A neutral vacant chlorine site (Va_Cl) in Sr₂HFCl₂ [P4̄m2] (24-atom simulation cell) was studied in HSE06, where its computed largest energy gap near the Fermi level equals 3.589 eV, its computed HOMO-LUMO gap equals 1.091 eV, its cell spin magnetic moment equals 1 μB and its maximum site-projected spin moment equals 0.017 μB.
AgLiSb₂O₄ [Pm] was studied in LDA, where its computed energy gap equals 2.02 eV.
BaSr4Ta4O15 [P3m1] was studied in SevenNet-l3i5 (machine-learned potential), where its highest zone-center phonon frequency of the computed cell equals 856.9 1/cm.
Ti4Nb4Mo7Pb [Immm] (close pair) was studied in r2SCAN, where its lattice parameter along the a axis equals 8.971 Å, its length of lattice vector b equals 9.232 Å, its lattice parameter c equals 12.93 Å and its shortest Pb···Pb pair distance d_min equals 3.430 Å.
Within LDA, the (1 0 0) facet of Pb₄MgS₄Se [Imm2] (thickness t = 8.1 Å) is found to have a valence band maximum below the vacuum level of 4.60 eV.
Within r2SCAN-L, cadmium on the titanium site (Cd_Ti) (7-fold site) in Ti₅Se₄ [I4/m] (sublattice concentration 1/15) (remark: doubtful: it includes the strain energy of another functional's geometry) is found to have a substitution energy of 2.31 eV.
Within HSE06, the (0 0 1) facet of InRhLa₄ [C2/c] (thickness t = 5.6 Å) is found to have a workfunction of 2.59 eV.
Ir substituting for Rh in CaYRh4Ge4 [Cmmm] (1 in 12) was studied in PET-OMat-S (machine-learned potential), where its substitution energy equals 0.30 eV.
Within vdW-DF2, a (10-10) film of MgSc2B6 (about 14 Å thick ({11-20} on the underlying hexagonal axes), with Zr for the outermost Sc) is found to have a workfunction of 4.10 eV.
A neutral N vacancy in RhCo3N [Pm-3m] (40-atom cell, from the pure elements) was studied in PBEsol, where its energy of formation equals 0.38 eV.
Within HSE06, the (1 1 0) facet of NiTiGe half-Heusler (thickness t = 11.9 Å) is found to have a valence band maximum below the vacuum level of 4.32 eV.
The (1 0 1) facet of Sn₃La₆O₂ [I4/mmm] (thickness t = 9.5 Å) was studied in HSE06, where its workfunction equals 2.02 eV.
Within HISS, the (1 1 0) facet of Nb₂HfCN₂ [I4mm] (thickness t = 8.9 Å) is found to have a computed energy gap of 0.00 eV.
A neutral In vacancy (site 1 of 3) in In7AlAs8 [I-4m2] (32-atom cell, from the pure elements) was studied in PBEsol+D3 (remark: doubtful: it includes the strain energy of another functional's geometry), where its energy of formation equals 3.44 eV.
Within r2SCAN, HfNi6Si6 [P6/mmm] is found to have a ΔHf of -0.53 eV per atom.
The (1 0 0) facet of Cu₄Ni₄Pt [I4/mmm] (thickness t = 15.2 Å) was studied in LDA, where its electronic DOS in a window of about ±0.2 eV centered on the Fermi energy equals 1.250 states/eV per atom, its spin polarization near the Fermi level equals -29.27 % and its maximum site-projected spin moment equals 0.543 μB.
Neutral interstitial lithium (Liᵢ) in Sr₂SiS₄ [Ama2] (28-atom simulation cell) was studied in LDA (remark: doubtful), where its cell spin magnetic moment equals 0.336 μB and its maximum site-projected spin moment equals 0.083 μB.
Within r2SCAN, Ga₃B₂NP₄ [R3m] is found to have a lattice parameter along the a axis of 3.459 Å, a lattice parameter c of 43.11 Å, a density of 4.112 g/cm³, an average nearest-neighbor distance of 2.024 Å and a separation of the closest pair of atoms of 1.945 Å.
Within PET-OMat-S (machine-learned potential), Si substituting for Ge in La2Ni2GeAs [P-6m2] (1 in 4) is found to have a substitution energy of 0.02 eV.
Within optB88-vdW, the (1 1 0) facet of NbTi₂Mg [P4/mmm] (thickness t = 4.7 Å) is found to have a workfunction of 4.06 eV.
Within HSE06, arsenic on the silicon site (As_Si) in Ti₃Si [Cmcm] (sublattice concentration 1/8) (remark: doubtful: the cells may differ in a second way, such as a distortion that only some of them made, so their differences needn't come from the stated change) is found to have an electronic DOS in a window of about ±0.4 eV centered on the Fermi energy of 0.503 states/eV per atom.
Within r2SCAN, Hg₂Ag₃CuSi₂S₈ [P1] is found to have a harmonic mean of the directional hole effective masses of 0.691 mₑ and a ΔH_mix relative to Cu₂HgSiS₄ (Pmn21) and Ag₂HgSiS₄ (Pmn21) of 6.543 meV per atom.
Within MS-B86bl, a slab cut parallel to the (100) plane of Cu₅NiPt₄ (film thickness ~13 Å, plane indexed on the ordered lattice, Ag replacing the outermost Cu atoms) is found to have a net magnetization of 0.16 μ_B/atom.
A neutral Zn vacancy (site 1 of 3) in Ba4Zn3Ge [Pmm2] (32-atom cell) was studied in r2SCAN+SOC, where its electronic DOS in a window of about ±0.4 eV centered on the Fermi energy equals 0.870 states/eV per atom.